Relaxed structures from a DFT study of a Si vacancy near the interface of SiO2 on 4H-SiC(1-100)

They can include metastable forms and reference structures, such as a clean host or a free molecule. Learned potentials proposed many of the starting structures, and made any amorphous part.

A periodic cell (C80H4O69Si111, charge +1, net moment 1 μB), relaxed in HSE06:
264
Lattice="12.3112 0 0 0 10.0772 0 -0.1149 0.7693 25.09" pbc="T T T"
Si 7.661 5.177 0.205
Si 4.552 5.293 0.188
C 7.798 7.081 0.216
C 4.636 7.207 0.165
H 3.048 10.059 0.192
C 1.517 7.199 0.262
Si 10.801 5.16 0.422
Si 1.508 5.311 0.358
C 10.775 7.049 0.396
Si 6.123 2.703 1.147
Si 3.05 2.805 1.148
C 6.106 4.588 1.062
Si 3.088 7.785 1.131
Si 6.195 7.781 1.06
Si 0.015 2.669 1.211
C 9.193 4.551 1.173
C 3.063 4.694 1.215
Si 0.001 7.777 1.204
Si 9.244 7.765 1.219
C 3.064 9.656 1.214
C 6.194 9.665 1.174
C 9.22 9.661 1.207
C 12.266 9.658 1.23
Si 9.214 2.705 1.255
C 0.041 4.557 1.275
Si 4.619 0.219 2.026
C 4.577 2.115 2.013
Si 1.526 0.216 2.074
Si 7.688 0.198 2.102
Si 10.747 0.192 2.119
C 1.555 2.127 2.093
C 7.657 2.094 2.083
C 10.768 2.087 2.107
Si 6.144 5.228 2.873
C 6.18 7.126 2.86
C 3.094 7.16 2.914
Si 0.037 5.234 3.049
Si 9.212 5.221 2.951
Si 3.094 5.282 2.965
C 0.003 7.12 2.969
C 9.239 7.113 2.974
Si 4.595 2.721 3.795
Si 7.667 2.709 3.836
C 4.625 4.611 3.8
C 7.671 4.598 3.816
Si 1.557 7.734 3.825
Si 7.686 7.741 3.82
Si 4.635 7.772 3.779
C 1.523 9.632 3.848
C 4.616 9.656 3.808
Si 10.753 2.702 3.856
Si 1.55 2.772 3.874
C 10.779 4.584 3.886
Si 10.777 7.728 3.851
C 7.686 9.627 3.858
C 10.757 9.622 3.88
C 1.597 4.705 4.028
Si -0.007 0.173 4.736
Si 3.068 0.193 4.699
Si 6.14 0.196 4.709
Si 9.215 0.177 4.742
C -0.015 2.112 4.74
C 3.066 2.087 4.7
C 6.127 2.087 4.692
C 9.211 2.076 4.731
C 1.896 5.381 5.402
Si 7.65 5.228 5.587
Si 10.696 5.196 5.649
Si 4.6 5.251 5.554
C 1.606 6.921 5.565
C 4.628 7.138 5.563
C 7.682 7.116 5.597
C 10.771 7.071 5.632
C 2.939 4.699 6.346
Si 3.011 2.766 6.428
Si 12.227 2.639 6.511
Si 6.11 2.708 6.452
Si 9.182 2.683 6.499
C 6.111 4.594 6.459
C 9.183 4.572 6.51
Si 0.024 7.647 6.477
Si 3.083 7.724 6.464
Si 9.213 7.727 6.503
Si 6.144 7.754 6.473
C -0.006 9.572 6.488
C 3.04 9.623 6.467
C 6.129 9.642 6.48
C 9.217 9.615 6.507
C 1.475 2.109 7.341
C 4.55 2.109 7.301
Si 4.575 10.271 7.341
C 7.643 2.07 7.354
C 10.724 2.062 7.408
Si 1.506 10.248 7.362
Si 10.758 10.215 7.393
Si 7.665 10.255 7.373
Si 2.998 5.245 8.199
Si 6.092 5.225 8.219
C 6.131 7.116 8.236
Si 9.164 5.216 8.278
Si 12.187 5.2 8.313
C 3.049 7.126 8.253
C 9.193 7.105 8.271
C 12.259 7.074 8.266
Si 1.464 2.684 9.121
Si 4.561 2.708 9.057
Si 7.636 2.699 9.119
C 1.446 4.572 9.085
C 4.552 4.597 9.107
C 7.616 4.586 9.093
Si 1.504 7.731 9.137
Si 4.608 7.734 9.13
C 1.482 9.623 9.138
C 4.579 9.619 9.103
C 7.666 9.626 9.139
Si 10.722 2.685 9.202
C 10.678 4.578 9.215
Si 7.654 7.742 9.152
Si 10.709 7.728 9.18
C 10.749 9.617 9.171
C 3.027 2.039 9.891
C 6.077 2.067 9.936
C 9.168 2.064 10.017
Si 3.044 10.219 9.997
Si 6.108 10.261 9.981
Si 9.199 10.259 10.043
C -0.035 2.085 10.099
Si -0.036 10.256 10.085
Si 7.614 5.228 10.837
Si 1.443 5.231 10.889
Si 4.609 5.217 10.938
C 1.494 7.118 10.907
C 4.645 7.11 10.908
C 7.659 7.125 10.928
Si 10.685 5.247 11.029
C 10.69 7.137 10.981
Si 3.009 2.688 11.592
Si 6.037 2.669 11.691
C 2.997 4.578 11.697
C 6.117 9.673 11.742
Si 9.182 2.675 11.791
C 6.166 4.542 11.822
C 9.084 4.554 11.774
Si 3.09 7.69 11.752
Si -0.051 7.753 11.798
Si 6.154 7.8 11.822
C 3.054 9.56 11.773
C 9.204 9.688 11.828
Si -0.035 2.74 11.92
C 12.239 4.637 11.909
Si 9.15 7.812 11.868
C -0.036 9.615 11.876
C 1.593 2.04 12.64
C 4.487 2.084 12.565
C 7.572 2.116 12.615
Si 4.571 10.273 12.633
C 10.712 2.078 12.704
Si 1.555 10.21 12.685
Si 7.625 10.326 12.655
Si 10.744 10.282 12.791
O 8.65 4.937 13.118
O 3.255 6.913 13.197
O 12.216 7.088 13.291
Si 2.961 5.325 13.413
O 6.367 7.505 13.446
Si 7.108 4.442 13.497
O 8.949 7.56 13.493
Si 0.058 5.496 13.608
H 10.649 2.467 13.729
O 7.269 2.83 13.847
O 2.102 2.519 13.915
H 4.611 9.822 14.037
Si 3.742 2.772 14.105
O 1.543 5.234 14.16
O 1.731 9.702 14.209
O 7.59 9.724 14.166
O 3.98 4.397 14.272
Si 7.638 8.098 14.327
O 10.814 9.824 14.359
O 6.59 5.119 14.825
O 11.377 5.08 14.804
O 4.183 2.091 15.47
O 2.793 7.731 15.741
Si 1.765 8.992 15.663
O 7.646 7.835 15.917
O 0.235 8.527 15.946
Si 11.184 9.413 15.892
Si 11.347 4.679 16.377
Si 6.108 5.156 16.366
O 11.03 3.095 16.456
O 5.08 6.404 16.463
O 9.953 8.676 16.598
O 2.292 10.089 16.743
O 11.517 0.621 16.789
Si 3.99 7.521 16.831
Si 4.203 2.836 16.91
O 5.493 3.779 16.943
O 2.965 3.853 17.106
O 0.467 4.924 17.128
O 10.15 5.45 17.113
O 4.631 9.018 17.075
O 7.457 5.25 17.192
Si 8.502 8.355 17.235
Si 11.707 2.033 17.472
O 0.944 2.423 17.713
Si 3.604 10.142 17.708
Si 1.541 3.924 17.845
O 4.195 1.561 17.909
Si 8.798 5.526 17.998
O 7.789 9.64 17.969
O 3.266 7.109 18.223
O 8.656 7.133 18.321
O 11.048 2.14 18.933
O 8.855 4.368 19.146
O 3.217 9.597 19.184
O 1.809 4.334 19.382
Si 8.022 10.208 19.507
Si 3.355 8.021 19.561
O 9.59 9.79 19.649
O 7.889 1.789 19.791
O 4.831 7.768 20.158
Si 8.552 3.256 20.317
O 11.716 8.185 20.369
Si 11.284 2.178 20.534
O 2.104 7.634 20.478
O 7.017 9.319 20.474
Si 10.684 9.391 20.763
Si 1.208 4.355 20.881
O 0.194 3.107 21.024
O 11.534 0.665 21.062
O 9.906 2.811 21.088
O 0.413 5.763 21.07
Si 0.634 7.369 21.08
Si 6.122 8.072 21.073
O 6.957 6.691 21.272
O 7.794 4.191 21.449
O 2.425 4.162 21.973
O 9.708 8.979 21.977
Si 7.822 5.652 22.18
O 9.264 6.425 22.386
O 5.502 8.359 22.533
O 0.65 7.918 22.59
Si 9.402 7.891 23.093
O 2.956 8.995 23.149
Si 2.736 4.52 23.517
Si 4.498 8.948 23.622
O 7.349 5.471 23.739
Si 1.426 8.811 23.663
O 0.79 10.323 23.725
O 4.088 5.43 23.782
O 4.997 10.507 23.757
O 7.679 0.915 23.89
O 10.526 0.888 23.932
O 8.033 8.249 23.939
O 1.453 5.425 23.959
H 10.778 5.485 24.111
O 10.673 8.109 24.082
Si 6.201 1.13 24.569
Si 12.012 1.06 24.601
Si 9.099 1.221 24.629
O 2.861 3.278 24.6
O -0.063 2.676 24.825
O 5.985 2.737 24.764
O 9.113 2.84 24.848

A periodic cell (C80H4O69Si111, net moment 2 μB), relaxed in HSE06:
264
Lattice="12.3112 0 0 0 10.0772 0 -0.1149 0.7693 25.09" pbc="T T T"
Si 7.672 5.163 0.22
Si 4.56 5.279 0.196
C 7.805 7.067 0.224
C 4.644 7.193 0.17
H 3.056 10.04 0.193
C 1.522 7.184 0.268
Si 10.805 5.143 0.433
Si 1.512 5.294 0.366
C 10.781 7.033 0.403
Si 3.056 2.788 1.147
C 6.115 4.574 1.067
Si 3.094 7.768 1.142
Si 6.204 7.767 1.071
Si 0.017 2.65 1.213
Si 6.131 2.688 1.154
C 9.201 4.536 1.184
C 3.07 4.677 1.215
Si 9.252 7.747 1.233
Si 0.005 7.759 1.217
C 3.071 9.639 1.214
C 9.224 9.644 1.21
C 12.27 9.64 1.232
C 6.2 9.651 1.178
Si 9.219 2.69 1.257
C 0.047 4.539 1.276
Si 4.624 0.205 2.031
C 4.583 2.102 2.012
Si 1.532 0.197 2.079
Si 7.695 0.183 2.11
Si 10.751 0.173 2.128
C 1.564 2.109 2.082
C 7.662 2.079 2.087
C 10.768 2.069 2.099
Si 6.157 5.213 2.885
C 3.102 7.14 2.918
C 6.187 7.112 2.866
Si 9.239 5.2 2.981
Si 3.099 5.262 2.972
C 0.009 7.099 2.972
C 9.245 7.093 2.982
Si 0.036 5.212 3.061
Si 4.599 2.709 3.799
Si 7.678 2.697 3.844
C 4.634 4.599 3.803
C 7.684 4.583 3.825
Si 1.562 7.713 3.831
Si 7.697 7.725 3.829
Si 4.64 7.759 3.785
C 1.533 9.603 3.843
C 4.621 9.645 3.808
Si 1.545 2.746 3.869
Si 10.768 2.689 3.854
C 10.797 4.57 3.911
Si 10.783 7.695 3.876
C 7.691 9.614 3.862
C 10.757 9.59 3.879
C 1.603 4.687 4.028
Si -0.004 0.148 4.723
Si 3.069 0.182 4.698
Si 6.145 0.186 4.712
Si 9.226 0.163 4.747
C -0.006 2.04 4.689
C 3.069 2.076 4.694
C 6.131 2.077 4.692
C 9.22 2.062 4.732
C 1.898 5.373 5.403
Si 4.609 5.245 5.559
Si 7.684 5.215 5.6
C 1.608 6.912 5.572
C 10.79 7.037 5.644
C 4.633 7.133 5.567
C 7.691 7.105 5.603
Si 10.842 5.102 5.77
C 2.944 4.698 6.344
Si 12.183 2.698 6.423
Si 2.996 2.765 6.424
Si 6.112 2.706 6.453
Si 9.192 2.679 6.506
C 6.122 4.591 6.46
C 9.207 4.56 6.526
Si 0.017 7.652 6.496
Si 3.08 7.725 6.466
Si 6.152 7.749 6.473
Si 9.236 7.706 6.502
C -0.005 9.573 6.483
C 3.037 9.625 6.466
C 6.13 9.637 6.481
C 9.222 9.601 6.509
C 1.445 2.13 7.309
C 4.544 2.112 7.295
Si 1.494 10.275 7.35
Si 4.572 10.275 7.336
C 10.723 2.049 7.406
C 7.641 2.065 7.353
Si 10.76 10.223 7.392
Si 7.67 10.252 7.37
Si 6.09 5.23 8.218
Si 2.978 5.255 8.195
C 6.129 7.122 8.239
Si 9.169 5.216 8.284
Si 12.133 5.279 8.261
C 3.041 7.139 8.257
C 9.196 7.109 8.28
C 12.259 7.147 8.307
Si 4.553 2.721 9.047
Si 1.441 2.715 9.086
Si 7.632 2.708 9.113
C 1.412 4.604 9.06
C 4.543 4.608 9.101
C 7.608 4.595 9.097
Si 4.603 7.744 9.125
Si 7.657 7.748 9.149
Si 1.498 7.767 9.145
C 4.574 9.631 9.102
C 7.663 9.632 9.14
C 1.483 9.654 9.136
Si 10.721 2.705 9.185
C 10.668 4.595 9.239
Si 10.708 7.755 9.191
C 10.739 9.636 9.179
C 3.011 2.064 9.874
C 6.069 2.078 9.931
C 9.162 2.081 10.016
Si 3.037 10.245 9.986
Si 6.104 10.272 9.974
Si 9.195 10.277 10.04
C -0.041 2.104 10.093
Si -0.041 10.278 10.076
Si 7.609 5.238 10.836
Si 1.428 5.249 10.862
Si 4.599 5.229 10.928
C 1.491 7.137 10.912
C 4.64 7.123 10.906
C 7.654 7.137 10.931
Si 10.674 5.259 11.03
C 10.683 7.152 10.993
Si 2.996 2.707 11.574
Si 6.03 2.682 11.68
C 2.983 4.596 11.686
Si 3.085 7.704 11.748
C 6.111 9.685 11.739
Si 9.175 2.693 11.785
C 6.156 4.555 11.822
C 9.076 4.572 11.786
Si 6.148 7.811 11.817
Si 12.255 7.768 11.797
C 3.049 9.577 11.767
C 9.197 9.703 11.829
Si -0.041 2.758 11.906
C 12.234 4.654 11.908
Si 9.146 7.826 11.867
C -0.041 9.632 11.875
C 1.585 2.057 12.631
C 4.477 2.099 12.552
C 7.563 2.129 12.612
Si 4.563 10.289 12.622
C 10.707 2.095 12.698
Si 1.549 10.228 12.675
Si 7.618 10.341 12.651
Si 10.738 10.3 12.782
O 8.636 4.948 13.131
O 3.255 6.929 13.196
O 12.216 7.105 13.296
Si 2.954 5.34 13.398
O 6.358 7.519 13.447
Si 7.094 4.451 13.492
O 8.944 7.576 13.497
Si 0.059 5.51 13.598
H 10.647 2.486 13.722
O 7.254 2.84 13.847
O 2.094 2.534 13.909
H 4.604 9.845 14.029
Si 3.732 2.787 14.088
O 1.542 5.25 14.162
O 1.727 9.723 14.206
O 7.58 9.739 14.167
O 3.972 4.411 14.264
Si 7.63 8.114 14.321
O 10.807 9.845 14.357
O 6.583 5.127 14.828
O 11.38 5.092 14.803
O 4.172 2.107 15.457
O 2.785 7.745 15.738
Si 1.758 9.007 15.652
O 7.639 7.848 15.916
O 0.23 8.54 15.942
Si 11.178 9.425 15.883
Si 11.342 4.686 16.369
Si 6.098 5.165 16.362
O 11.027 3.102 16.455
O 5.071 6.415 16.462
O 9.951 8.684 16.595
O 2.283 10.097 16.743
O 11.51 0.626 16.794
Si 3.982 7.534 16.824
Si 4.192 2.847 16.896
O 5.481 3.79 16.942
O 2.955 3.865 17.099
O 0.455 4.932 17.138
O 10.137 5.45 17.103
O 4.625 9.03 17.069
O 7.439 5.261 17.205
Si 8.5 8.361 17.229
Si 11.703 2.04 17.47
O 0.94 2.43 17.713
Si 3.597 10.152 17.702
Si 1.535 3.931 17.844
O 4.185 1.573 17.899
Si 8.79 5.531 17.994
O 7.792 9.645 17.974
O 3.262 7.123 18.22
O 8.657 7.139 18.317
O 11.047 2.147 18.933
O 8.853 4.371 19.143
O 3.22 9.608 19.182
O 1.813 4.335 19.382
Si 8.025 10.207 19.512
Si 3.358 8.032 19.558
O 9.592 9.791 19.657
O 7.892 1.79 19.794
O 4.836 7.775 20.15
Si 8.553 3.26 20.318
O 11.723 8.191 20.372
Si 11.285 2.183 20.534
O 2.108 7.643 20.477
O 7.02 9.318 20.479
Si 10.687 9.392 20.772
Si 1.215 4.358 20.883
O 0.197 3.111 21.021
O 11.535 0.67 21.062
O 9.909 2.818 21.087
O 0.42 5.766 21.063
Si 0.641 7.373 21.084
Si 6.123 8.07 21.078
O 6.955 6.687 21.273
O 7.792 4.193 21.446
O 2.432 4.163 21.971
O 9.715 8.974 21.984
Si 7.824 5.652 22.187
O 9.267 6.425 22.375
O 5.497 8.351 22.533
O 0.657 7.911 22.594
Si 9.408 7.883 23.101
O 2.96 8.985 23.156
Si 2.745 4.515 23.522
Si 4.501 8.936 23.634
O 7.361 5.466 23.744
Si 1.431 8.799 23.677
O 0.791 10.309 23.726
O 4.098 5.423 23.782
O 5.004 10.495 23.76
O 7.683 0.896 23.891
O 10.528 0.874 23.935
O 8.036 8.232 23.941
O 1.461 5.418 23.958
H 10.776 5.479 24.117
O 10.678 8.095 24.088
Si 12.014 1.044 24.609
Si 6.207 1.116 24.578
Si 9.102 1.205 24.638
O 2.872 3.267 24.593
O -0.059 2.66 24.82
O 5.993 2.722 24.767
O 9.107 2.825 24.846

A periodic cell (C80H4O69Si111, charge -1, net moment 3 μB), relaxed in HSE06:
264
Lattice="12.3112 0 0 0 10.0772 0 -0.1149 0.7693 25.09" pbc="T T T"
Si 7.632 5.165 0.204
Si 4.536 5.277 0.184
C 7.771 7.071 0.211
C 4.618 7.192 0.163
H 3.048 10.028 0.187
Si 1.487 5.291 0.337
C 1.498 7.183 0.255
Si 10.751 5.144 0.367
C 10.747 7.037 0.377
Si 3.031 2.788 1.138
C 9.157 4.54 1.143
C 6.083 4.576 1.06
Si 3.067 7.759 1.148
Si 6.173 7.769 1.07
Si 6.103 2.691 1.157
Si 9.194 2.696 1.247
Si 12.304 2.651 1.177
C 12.298 4.537 1.178
C 3.052 4.682 1.188
Si 9.222 7.755 1.215
Si 12.285 7.757 1.2
C 3.053 9.627 1.208
C 12.24 9.635 1.21
C 6.176 9.653 1.178
C 9.199 9.652 1.2
Si 4.598 0.203 2.039
C 1.537 2.077 2.034
C 4.557 2.101 2.014
Si 1.508 0.193 2.054
Si 7.672 0.189 2.109
Si 10.732 0.186 2.115
C 7.64 2.085 2.081
C 10.75 2.079 2.086
Si 6.115 5.215 2.886
Si 9.187 5.21 2.93
C 3.065 7.137 2.924
C 6.156 7.115 2.862
C 12.286 7.101 2.949
Si 12.29 5.204 2.975
Si 3.051 5.253 2.972
C 9.213 7.107 2.959
C 1.521 4.547 3.709
Si 1.52 2.71 3.833
Si 4.571 2.711 3.809
Si 7.657 2.706 3.841
Si 10.753 2.704 3.848
C 4.597 4.599 3.808
C 7.649 4.593 3.807
C 10.728 4.589 3.821
Si 1.519 7.727 3.834
Si 7.669 7.734 3.821
Si 10.756 7.73 3.848
Si 4.607 7.75 3.793
C 1.506 9.633 3.821
C 4.602 9.639 3.813
C 7.674 9.622 3.858
C 10.741 9.618 3.865
Si -0.022 0.178 4.731
Si 3.049 0.178 4.707
Si 6.127 0.186 4.716
Si 9.21 0.181 4.743
C 3.05 2.072 4.703
C 6.116 2.079 4.696
C 9.206 2.078 4.723
C 12.287 2.073 4.715
Si 4.58 5.229 5.582
Si 7.661 5.224 5.59
Si 10.749 5.227 5.596
C 4.607 7.122 5.575
C 7.67 7.116 5.594
C 10.743 7.114 5.614
C 1.515 7.262 5.611
Si -0.024 2.711 6.48
Si 3.035 2.712 6.466
Si 6.122 2.707 6.462
Si 9.215 2.708 6.495
C 6.129 4.593 6.463
C 9.197 4.595 6.481
Si -0.026 7.717 6.503
Si 3.06 7.72 6.483
Si 6.135 7.741 6.473
Si 9.21 7.739 6.49
C 3.057 9.628 6.487
C 6.136 9.628 6.484
C 9.213 9.627 6.508
C 12.275 9.626 6.506
C 3.185 4.544 6.568
C 12.134 4.541 6.578
C 4.594 2.067 7.328
C 1.498 2.071 7.356
C 7.665 2.078 7.352
C 10.747 2.076 7.4
Si 1.508 10.255 7.369
Si 4.593 10.257 7.354
Si 7.673 10.263 7.369
Si 10.752 10.263 7.396
Si 6.119 5.22 8.229
C 6.145 7.114 8.245
Si 3.043 5.225 8.271
Si 9.214 5.224 8.259
Si 12.269 5.226 8.275
C -0.039 7.116 8.296
C 3.064 7.116 8.277
C 9.211 7.118 8.269
Si 1.487 2.698 9.114
Si 4.593 2.708 9.069
Si 7.664 2.707 9.115
C 7.656 4.594 9.095
Si 1.514 7.74 9.146
Si 4.621 7.727 9.139
Si 7.676 7.745 9.145
C 4.599 9.611 9.122
C 7.682 9.631 9.143
Si 10.752 2.715 9.178
C 1.489 4.585 9.153
C 4.611 4.595 9.178
C 10.723 4.606 9.226
Si 10.733 7.744 9.181
C 1.502 9.626 9.155
C 10.756 9.633 9.178
C 3.053 2.044 9.904
C 6.11 2.068 9.952
C 9.195 2.078 10.017
Si 3.061 10.225 9.998
Si 6.129 10.263 9.984
Si 9.218 10.274 10.039
C -0.014 2.095 10.102
Si -0.022 10.269 10.076
Si 7.649 5.232 10.837
Si 1.481 5.233 10.908
C 1.518 7.124 10.93
C 4.668 7.112 10.93
C 7.681 7.133 10.933
Si 4.65 5.218 10.974
Si 10.712 5.255 11.018
C 10.709 7.149 10.994
Si 3.034 2.699 11.594
Si 6.069 2.676 11.698
C 3.032 4.586 11.738
Si 9.208 2.687 11.782
C 9.117 4.566 11.786
Si 3.11 7.693 11.765
Si -0.031 7.758 11.802
Si 6.176 7.805 11.822
C 3.075 9.567 11.786
C 6.139 9.678 11.753
C 9.221 9.696 11.832
Si -0.013 2.75 11.91
C 6.209 4.548 11.852
C -0.047 4.646 11.926
Si 9.174 7.819 11.864
C -0.019 9.623 11.88
C 1.615 2.05 12.642
C 4.514 2.092 12.578
C 7.603 2.122 12.627
Si 4.592 10.28 12.635
C 10.736 2.087 12.704
Si 1.571 10.223 12.674
Si 7.649 10.334 12.657
Si 10.762 10.293 12.779
O 8.693 4.938 13.142
O 3.278 6.923 13.222
O 12.235 7.1 13.306
Si 2.983 5.333 13.434
Si 7.152 4.44 13.505
O 6.385 7.509 13.455
O 8.97 7.57 13.499
Si 0.081 5.505 13.604
H 10.669 2.477 13.727
O 2.12 2.523 13.925
O 7.313 2.831 13.869
H 4.631 9.833 14.043
Si 3.758 2.78 14.104
O 1.561 5.249 14.185
O 1.731 9.723 14.212
O 7.61 9.732 14.176
O 3.993 4.404 14.316
Si 7.657 8.107 14.32
O 10.822 9.841 14.361
O 6.63 5.114 14.845
O 11.395 5.094 14.809
O 4.188 2.092 15.477
O 2.793 7.75 15.743
Si 1.765 9.01 15.653
O 7.658 7.836 15.917
Si 11.188 9.425 15.883
O 0.24 8.541 15.957
Si 11.344 4.687 16.369
Si 6.106 5.165 16.364
O 11.026 3.103 16.459
O 5.077 6.416 16.454
O 9.962 8.687 16.603
O 2.292 10.104 16.741
O 11.513 0.627 16.797
Si 3.99 7.534 16.825
Si 4.198 2.845 16.906
O 5.484 3.793 16.952
O 2.956 3.858 17.108
O 0.453 4.93 17.147
O 10.132 5.45 17.098
O 4.631 9.03 17.083
O 7.427 5.272 17.239
Si 8.509 8.361 17.229
Si 11.7 2.041 17.473
O 0.937 2.427 17.718
Si 3.599 10.155 17.706
Si 1.534 3.928 17.848
O 4.19 1.574 17.916
Si 8.794 5.536 18.001
O 7.786 9.643 17.966
O 3.262 7.118 18.216
O 8.672 7.144 18.324
O 11.039 2.149 18.934
O 8.866 4.37 19.144
O 3.2 9.608 19.179
O 1.809 4.333 19.384
Si 8.014 10.209 19.505
Si 3.338 8.032 19.553
O 9.583 9.799 19.642
O 7.882 1.793 19.784
O 4.813 7.784 20.148
Si 8.545 3.262 20.316
O 11.698 8.184 20.369
Si 11.275 2.181 20.536
O 2.081 7.639 20.458
O 7.004 9.322 20.467
Si 10.668 9.391 20.766
Si 1.208 4.355 20.885
O 0.187 3.108 21.018
O 11.523 0.666 21.055
O 9.896 2.813 21.088
O 0.405 5.76 21.056
Si 0.62 7.368 21.081
Si 6.1 8.078 21.076
O 6.92 6.686 21.252
O 7.773 4.197 21.431
O 2.432 4.157 21.957
O 9.677 8.983 21.963
Si 7.793 5.659 22.173
O 9.23 6.441 22.343
O 5.477 8.363 22.528
O 0.64 7.91 22.585
Si 9.372 7.894 23.085
O 2.939 8.986 23.141
Si 2.746 4.518 23.511
Si 4.477 8.939 23.637
O 7.322 5.475 23.722
Si 1.412 8.799 23.674
O 0.762 10.305 23.704
O 4.1 5.424 23.756
O 4.979 10.499 23.757
O 7.654 0.9 23.885
O 10.494 0.871 23.916
O 1.464 5.432 23.919
O 7.999 8.233 23.923
H 10.666 5.509 24.041
O 10.646 8.116 24.061
Si 11.983 1.038 24.592
Si 6.181 1.118 24.582
Si 9.075 1.208 24.631
O 2.864 3.27 24.575
O -0.095 2.654 24.784
O 5.968 2.725 24.766
O 9.084 2.827 24.835
